Calculated properties

crystal, symmetry, case, method, remark, result, experiment
F2ILa, R-3m, "neutral Va_La, 32-atom cell", HSE06+D3(BJ), -, theoretical widest DOS gap near the Fermi level EF 2.827 eV; theoretical HOMO-LUMO gap 0.223 eV; net spin magnetisation per cell 1 μB; largest local magnetic moment (spin contribution) 0.204 μB, -
Ga4BP5, I-4m2, "Sb substituting for P (site 2 of 3), 1 in 25", r2SCAN0, -, theoretical widest DOS gap near the Fermi level EF 2.063 eV; theoretical HOMO-LUMO gap 2.063 eV, -
SeTi3, P1, "S_Se, 1 in 8", HSE06 hybrid DFT, -, substitution energy -0.66 eV, -
(110)-oriented AlCoTi surface, Cmcm, 10.9 Å film, HSE06 hybrid DFT, doubtful: it includes the strain energy of another functional's geometry, surface energy σ 2.57 J m-2, -
(010)-oriented BaInPt2Sn surface, P21/m, 7.0 Å film, r2SCAN meta-GGA, -, vacuum work function 3.42 eV, -
Al2Co3Ti2, R3m, -, PET-OMat-S (machine-learned potential), -, lowest zone-center optical phonon frequency (negative if imaginary) 53.64 cm^-1, -
(10-10)-oriented Co3Ni3W2 surface, R32, 9.7 Å film, r2SCAN meta-GGA, "doubtful: the cells may be in different spin or electronic states, so their differences needn't come from the stated change", "near-Fermi-level density of states (DOS, window half-width ≈ 0.2 eV) 0.924 states/eV per atom", -
IrRhY2, P4/mmm, "Fe_Rh, 1 in 8", HSE06 hybrid DFT, -, "near-Fermi-level density of states (DOS, window half-width ≈ 0.4 eV) 0.306 states/eV per atom; spin polarization around the Fermi energy 15.80 %; net spin magnetisation per cell 4.121 μB; largest local magnetic moment (spin contribution) 3.376 μB", -
MoW, -, "(111)-oriented film, about 7 Å thick, with Ta for the outermost W", DFT (PBEsol), -, vacuum work function 3.81 eV, -
TiSiC2, R3m, -, sX-LDA, -, theoretical minimum direct band gap 1.599 eV, -
HfPtTe8Zr2, P3m1, "neutral Va_Zr (site 1 of 2), 36-atom cell, from the pure elements", HSE06+D3(BJ), doubtful: it includes the strain energy of another functional's geometry, formation energy E_f 5.70 eV, -
Fe4Ge4Hf2Zr, C2/m, "neutral Zr_Hf, 33-atom cell, from the pure elements", PET-OMat-S (machine-learned potential), -, formation energy E_f -0.17 eV, -
AsGaPt5, P4/mmm, "neutral Ga_As, 28-atom cell, from the pure elements", HSE06 hybrid DFT, doubtful: it includes the strain energy of another functional's geometry, formation energy E_f -0.31 eV, -
CoRu4, -, "(0001)-oriented film, about 11 Å thick ({111} on the underlying cubic axes)", r2SCAN meta-GGA, -, vacuum work function 4.90 eV, -
MoSi8W3, Cmmm, "Ge_Si (next to 1 Mo, 5 Si and 4 W), 6.25% Ge", r2SCAN meta-GGA, -, "near-Fermi-level density of states (DOS, window half-width ≈ 0.4 eV) 0.108 states/eV per atom", -
(100)-oriented AgLiMoO4 surface, I-4, 5.0 Å film, r2SCAN+rVV10, -, theoretical minimum direct band gap 3.379 eV, -
(010)-oriented Al5Co2Ni2Ru surface, Amm2, 6.0 Å film, HSE06 hybrid DFT, -, "near-Fermi-level density of states (DOS, window half-width ≈ 0.2 eV) 0.234 states/eV per atom; spin polarization around the Fermi energy -6.48 %; largest local magnetic moment (spin contribution) 1.743 μB", -
AlFeGa, I4mm, -, r2SCAN meta-GGA, -, lattice constant a 3.014 Å; lattice constant c 8.263 Å, -
Hf2NiSi2, P4/mbm, -, mBEEF, doubtful: it includes the strain energy of another functional's geometry, E_f -0.73 eV atom⁻¹, -
(100)-oriented AsF5Fr2O surface, I4mm, 9.5 Å film, TASK, -, valence band maximum below the vacuum level 5.86 eV, -
(100)-oriented Ge2Nb2Ti surface, P4/mbm, 13.5 Å film, r2SCAN meta-GGA, -, average nearest-neighbor distance 2.605 Å; distance between the top and bottom atomic planes of the slab 12.23 Å; closest atom–atom distance 2.563 Å, -
MgLaPt, P4/nmm, "(100) surface, 8.4 Å film", MACE-MPA-0 (machine-learned potential), -, surface energy σ 0.79 J m-2, -
Al6Nb3Pt2W, R3m, -, r2SCAN meta-GGA, -, B0 189 GPa, -
(110)-oriented La2STe2 surface, Cmc21, 8.7 Å film, PBEsol+D3(BJ), -, valence band maximum below the vacuum level 4.93 eV, -
Co6Nb5Pt, Immm, -, DFT (PBEsol), -, atomic volume 13.6 Å³/atom, -
Al2Ga3P4Sb, Cm, "Mg_Al (next to 4 P), 1 in 6", DFT (PBEsol), -, theoretical widest DOS gap near the Fermi level EF 0.662 eV; theoretical HOMO-LUMO gap 0.000 eV, -
Au2Si2Sm, I4/mmm, -, DFT (PBEsol), -, lattice constant a 4.283 Å; lattice constant c 10.13 Å, "a = 4.26, c = 10.17 Å (ThCr2Si2 type, X-ray powder diffraction)"
(11-20)-oriented ilmenite-type CaO3Sn surface, -, 8.3 Å film, r2SCAN meta-GGA, -, theoretical minimum direct band gap 2.698 eV, -
AlCu4GaScTi, P4/mmm, "neutral Va_Al, 32-atom cell", r2SCAN meta-GGA, -, mean radial displacement of the defect's first coordination shell (positive outward) -0.077 Å; greatest distance moved by any host atom 0.088 Å, -
InN4Sc2Y, Cmmm, "neutral O_i, 32-atom cell", HSE06 hybrid DFT, -, theoretical widest DOS gap near the Fermi level EF 2.023 eV; theoretical HOMO-LUMO gap 2.023 eV, -
(100)-oriented Ce2HLiO3 surface, Immm, 6.9 Å film, DFT (PBEsol), -, surface energy σ 1.10 J m-2, -
Ni3Ta, -, "(0001)-oriented film, about 13 Å thick, with Co for the outermost Ni", r2SCAN meta-GGA, -, "near-Fermi-level density of states (DOS, window half-width ≈ 0.2 eV) 0.576 states/eV per atom; spin polarization around the Fermi energy -31.91 %; largest local magnetic moment (spin contribution) 1.175 μB", -